PBEsol gives Au2CdSn7 (No. 160) a net spin moment of 0.00 μB/atom.

r2SCAN predicts that VMo2N3 (No. 187) has a net spin moment of 0.00 μB/atom.

r2SCAN+U predicts that Ni2InSbO6 (No. 146) has a net spin moment of 0.00 μB/atom.

r2SCAN gives Na3Mn2NiP3 (No. 59) a net spin moment of 0.00 μB/atom.

r2SCAN predicts that SrCaSi2N4 (No. 2) has a net spin moment of 0.00 μB/atom.

r2SCAN gives Ca3Sn5 (P21/m) a net spin moment of 0.00 μB/atom.

r2SCAN predicts that Na2LiNbF6 (P21/c) has a net spin moment of 0.20 μB/atom.

r2SCAN+rVV10 gives rhombohedral boron carbide a net spin moment of 0.00 μB/atom.

r2SCAN+U predicts that RbFe2O4 (P6322) has a net spin moment of 0.00 μB/atom.

HSE06 predicts that MnPdF4 (No. 65) has a net spin moment of 0.50 μB/atom.

r2SCAN gives TaRh3H (No. 221) a net spin moment of 0.00 μB/atom.

PBE gives Tl5Te2Br (No. 140) a net spin moment of 0.00 μB/atom.